Computed values

amorphous InGaZnO$_4$ cooled from the melt at 3 K/ps, In atom (bonded to 6 O; to 7 O without the defect; 2.24 Å from the defect) at an O vacancy (charge +2; the missing O was bonded to 3 In and 1 Zn; nearest metals In at 2.2 Å, In at 2.3 Å, In at 2.6 Å, Zn at 2.7 Å and Ga at 3.1 Å)
functional: HSE06 on r2SCAN geometries
remark: such values missed their lab check, which had only other elements; a learned potential made the glass
C_Q(¹¹⁵In): 157 MHz